Calculated properties

[r2SCAN] F-modified Ge(100) (12.5 F atoms/nm² added to the clean p(2×2) buckled-dimer surface), recoil ejection of GeF from the surface, kick along the outward surface normal applied to GeF as a unit, 2 Ge-Ge and 2 Ge-F surface bonds, Ge 1.73 Å beneath the topmost atom, 1.28 nm² supercell, T = 0 K: average Ge–Ge bond distance to the substrate before the kick = 2.41 angstrom, mean length of its Ge-F bonds to the surface before the kick = 2.00 angstrom, intra-group Ge-F bond length in the unkicked structure = 1.73 angstrom, group Bader charge q_Bader before recoil = 0.68 e, mean Bader charge on the bonded F neighbors before the kick = -0.77 e
[LDA on r2SCAN+rVV10 geometries] I41/amd TiO₂ (anatase) as a freestanding (101) slab 6 cation layers thick, 1 Ce_Ti in a bare 2×1 cell of 39 Å², dopants in the first cation layer (remark: not checked against measurements): solution energy (taking up fluorite CeO2 and giving off rutile TiO2) = 1.017 eV per Ce, Δ(E_vac,near − E_vac,far) on doping (faces near to and far from the dopants) = -1.40 eV
[RPBE on r2SCAN geometries] HfC [Fm-3m], dissolved Cd, rich limits set by the pure elements or spontaneous vacancies, ignoring other compounds (remark: the same calculation in r2SCAN missed its lab check; this route is in doubt): Q (V_Hf mechanism, equilibrium, Hf-rich, from the most stable site) = 10.43 eV, equilibrium activation energy Q for diffusion via Hf vacancies in the C-rich limit, measured from its lowest-energy site = 7.90 eV
[r2SCAN] amorphous In2O3, O atom (neighbours In at 2.04 Å (which has 5 O), In at 2.06 Å (6 O), In at 2.07 Å (5 O); 2.57 Å from the defect) at an O vacancy holding one H (charge +1; as H on metal; the missing O was bonded to 4 In; nearest metals In at 2.1 Å, In at 2.1 Å, In at 2.4 Å, In at 2.5 Å and In at 3.5 Å) (remark: not checked against measurements; a learned potential made the glass; without the cell's charged background, about 0.2 eV higher per unit of positive charge; with the core hole its sign may differ): initial-state O 1s core-level shift (CLS) from the mean O binding energy in the defect-free film = -0.06 eV, change in the atom's initial-state O 1s binding energy on introducing the defect = 0.45 eV
[HISS] h-BN, B-on-N antisite defect (B(N)), total magnetic moment 1 μB for q = -1 and 0 μB for q = -2 (remark: this method missed its lab check): (−/2−) double acceptor level above the valence band = 5.38 eV, (−/2−) double acceptor level below the conduction band = 0.88 eV
[r2SCAN+rVV10] EtOH adsorbed on bare diamond(100), with symmetric dimers (2×1), adsorbed without dissociation, 0.99/nm² (remark: a lower magnetic state wasn't used; at best metastable, as a reacted form is lower in r2SCAN+rVV10): sum of the net atomic Bader charges over the adsorbate = 0.01 e, VL shift upon adsorption = -0.21 eV
[rev-vdW-DF2] SiH₂Cl₂* → SiH₂Cl* + Cl* on CsCl-type RuSi(110), Ru/Si termination, 3.1 PF₃ per nm² precoverage, slab cell with a surface area of 0.97 nm² (remark: this method missed its lab check on clean surfaces' barriers; the barrier may be too high, as the path starts above the reactants' lowest state): ETS − E(separately adsorbed products) = 0.65 eV, apparent activation energy relative to the gas-phase reactant = -0.50 eV, transition-state energy relative to that on the clean surface, both referenced to the gas phase = 0.26 eV
[r2SCAN molecular dynamics] rearranged form of amorphous HfO2 with F, then modified (O replaced by 2 F: 3.3 per nm²), recoil ejection of HfF from the surface, kick along the outward normal to the group HfF as a whole, which has 1 Hf-O and 5 Hf-F bonds to the surface and whose Hf lies 2.21 Å below the highest atom, 1.19 nm² cell at 0 K, one trajectory after a recoil of 15.31 eV, the departing fragment being the kicked atoms with any ligands that hung on them, less any that have broken away (remark: may be off, as the trajectory didn't conserve energy well; a learned potential made the glass): maximum restoring force on the departing fragment = 6.52 eV/Å, rise of the departing fragment at the peak restoring force = 1.34 angstrom
[RPBE on rescaled PBEsol geometries] Ru [No. 194], atomic boron adsorbed on the (0001) surface, unreconstructed vicinal (01-19), ⟨terrace width⟩ = 10.5 Å, A-B alternating steps, B step close-packed with triangular microfacet, linear density one B per 8.1 Å of step, B at the step, hcp-hollow site, with 1 and 2 Ru neighbours at the step foot and terrace respectively (remark: not checked against measurements): relative energy ΔE with respect to the most favorable terrace site = -0.13 eV
[PBEsol with a finer k-mesh on r2SCAN+rVV10 geometries] a shorted capacitor of polar (Pca21) Hf0.5Zr0.5O2 (001) between V(111) electrodes, 8 cation planes thick, ordered alloy, bcc V strained to fit the film, abrupt single-domain model, polarization counted from cubic fluorite (remark: the same calculation in r2SCAN+rVV10 missed its lab check; an electrode reconstructed; includes any change in the interface's bonding): Φn(P away from electrode) − Φn(P toward electrode) = -0.21 eV
[RPBE//rev-vdW-DF2] reaction SiH2Cl2* → SiH2Cl* + Cl* on Si-terminated IrSi(011) (axes b < a < c) precovered with 8.9 Cl per nm², slab cell with a surface area of 1.57 nm² (remark: not checked against measurements; the layer rearranges into a higher form than its reference, and a lower one may exist): ΔE of reaction with adsorbates at infinite separation = 1.56 eV
[r2SCAN] α-Al₂O₃, Hf-vacancy pair (Hf(Al)–V(Al)), net charge -2 e (remark: such values missed their lab check): initial-state shift in O 1s core-electron binding energy (ΔCEBE) from its perfect-crystal value, for a single atom 1.1 Å from the defect center = -0.26 eV, initial-state shift in O 1s core-electron binding energy (ΔCEBE) from its perfect-crystal value, for a single atom 1.8 Å from the defect center = -0.82 eV, initial-state shift in O 1s core-electron binding energy (ΔCEBE) from its perfect-crystal value, for a single atom 2.0 Å from the defect center = -0.74 eV, initial-state shift in O 1s core-electron binding energy (ΔCEBE) from its perfect-crystal value, for a single atom 2.2 Å from the defect center = -0.82 eV, initial-state shift in O 1s core-electron binding energy (ΔCEBE) from its perfect-crystal value, for a single atom 2.4 Å from the defect center = -0.86 eV, oxygen 1s initial-state core-level shift (CLS) in binding energy with respect to the pristine crystal, for the one atom with the lower value among 2 inequivalent types 2.7 Å from the center of the defect = -0.78 eV
[HSE06] wurtzite AlN [P63mc], Ge on Al's site next to Ge on Al's site, charge +1, spin 1/2, about Cs symmetry, nucleus: Al with 4 N at 1.88 to 1.90 Å, 3.16 Å from the atom with the most spin, mean of 2 alike (remark: this charge is never the stable one; the isotropic part lacks core polarization): smallest-magnitude principal value of the ²⁷Al hyperfine tensor = 12.6 MHz, ²⁷Al principal hyperfine constant Aii (middle in magnitude) = 12.9 MHz, principal ²⁷Al hyperfine coupling of largest magnitude = 15.2 MHz
[HISS] HfZrO4 [Pc], Si on Hf's site next to a vacancy of O, on the O site with 2 Hf + 1 Zr neighbours at a mean 2.11 Å, net spin 1 μB at charge -1 and 0 μB at charge -2 (remark: it has rearranged away from the named sites; such values missed their lab check): reorganisation energy λ for q = -1, starting at the q = -2 equilibrium geometry = 1.11 eV, S (q = -1, from the q = -2 geometry) = 40, effective mode energy in charge state -1, one-dimensional -1/-2 configuration coordinate = 23 meV, reorganisation energy λ for q = -2, starting at the q = -1 equilibrium geometry = 1.02 eV, S (q = -2, from the q = -1 geometry) = 27, effective mode energy in charge state -2, one-dimensional -1/-2 configuration coordinate = 32 meV
[harmonic transition-state theory on RPBE//rev-vdW-DF2] the reaction Ni(tmeda)Cl2* → Ni(CH3N(CH3)CH2CHN(CH3)CH3)Cl2* + H* on Al/Ni-terminated NiAl(110) precovered with 5.5 C2H5 per nm², 1.64 nm² cell, tmeda: tetramethylethylenediamine (remark: the layer has a lower arrangement that the search missed; the layer rearranges into a higher form than its reference, and a lower one may exist; the search may have missed a lower arrangement of the layer; the barrier may be too low, as DFT didn't follow the whole path; only an estimate, as no saddle converged; may be too fast, as any rise to the separated fragments isn't counted; may be bound too weakly, as this method favours another spin): log10 of the probability of reaction per impinging gas molecule at 300 °C, provided the layer does not block it = -37.7
[rev-vdW-DF2] HCHO(ads) → HCO(ads) + H(ads) on Rh(111) at a Cl precoverage of 6.0 nm⁻², slab cell with a surface area of 1.01 nm²: transition-state C–H bond length for the bond being broken = 1.44 angstrom, imaginary frequency of the transition state (magnitude, rigid slab) = 483 1/cm, q_ads(TS), net Bader charge = -0.29 e, zero-point energy contribution to the forward activation barrier = -0.12 eV